MoOCl4 adsorbed on Mo(110) precovered with 10.7 CO per nm² (1.12 nm² cell) was studied in rev-vdW-DF2 (remark: a rough estimate, and no saddle; the path's top lies elsewhere), where its ΔE_pen of the molecule through the layer, relative to the free gas-phase molecule equals 0.59 eV. Within r²SCAN+rVV10//rev-vdW-DF2, Al(N(CH3)2)3 adsorbed on Al/Sc-terminated Al3Sc(111) precovered with 2.0 acac per nm² (2.03 nm² cell, acac: acetylacetonate) (remark: a rough estimate, and no saddle; the path's top lies elsewhere) is found to have a ΔE_pen of the molecule through the layer, relative to the free gas-phase molecule of -0.08 eV. Within optB88-vdW//rev-vdW-DF2, SiH4 adsorbed on Rh(111) precovered with 11.9 F per nm² (1.01 nm² cell) (remark: a rough estimate, and no saddle) is found to have a ΔE_pen of the molecule through the layer, relative to the free gas-phase molecule of 0.35 eV. TaCl5 adsorbed on Si-terminated TaSi2(10-12) precovered with 6.5 CH3 per nm² (1.53 nm² cell) was studied in rev-vdW-DF2 (remark: a rough estimate, and no saddle; the path's top lies elsewhere), where its ΔE_pen of the molecule through the layer, relative to the free gas-phase molecule equals 0.43 eV. Within RPBE//rev-vdW-DF2, W(CH3)6 adsorbed on Si-terminated tetragonal WSi2(112) precovered with 6.4 Cl per nm² (1.24 nm² cell) (remark: the layer has a lower arrangement that the search missed; may include a further rebuilding of the surface; a rough estimate, and no saddle; the path's top lies elsewhere) is found to have a ΔE_pen of the molecule through the layer, relative to the free gas-phase molecule of 4.53 eV. Within optB88-vdW//rev-vdW-DF2, PtCl2(CO)2 adsorbed on Si-terminated PtSi(011) (axes b < a < c) precovered with 5.7 Cl per nm² (1.58 nm² cell) (remark: a rough estimate, and no saddle; the path's top lies elsewhere) is found to have a ΔE_pen of the molecule through the layer, relative to the free gas-phase molecule of 0.65 eV. Within optB88-vdW//rev-vdW-DF2, SiH3Cl adsorbed on the Si-terminated Mo3Si(110) surface pre-covered by 7.4 Br nm⁻² (1.35 nm² cell) (remark: a rough estimate, and no saddle) is found to have a ΔE_pen of the molecule through the layer, relative to the free gas-phase molecule of 0.72 eV. Ni(CH2CHCH2)2 at Ni-terminated Ni2Si(100) (δ phase, b < a < c axis convention) precovered by 6.7 CH3 per nm² (1.05 nm² cell) was studied in r²SCAN+rVV10//rev-vdW-DF2 (remark: a rough estimate, and no saddle; the path's top lies elsewhere), where its ΔE_pen of the molecule through the layer, relative to the free gas-phase molecule equals 0.68 eV.